DFT results

Within DFT-LDA, the (100) facet of Cr3Rh4 in I4/mmm (3.9 Å thick film) (remark: doubtful: it includes the strain energy of another functional's geometry) is found to have a surface energy of 3.13 J/m².

Within GGA-PBEsol, the (110) facet of KSrRhH6 in F-43m (5.4 Å thick film) is found to have a calculated band gap of 3.31 eV.

Within SevenNet-l3i5 (machine-learned potential), Pt2CoNi4Al7 in Pm (remark: doubtful: it relaxed to a cell whose proportions differ from the given one's by over 8%) is found to have an energy of formation of -0.75 eV per atom.

Sc5SbP3Se in Cm was studied in r2SCAN meta-GGA, where its mean distance from Sb to its 6 nearest neighbours equals 2.822 Å and its mean distance from P to its 6 nearest neighbours equals 2.697 Å.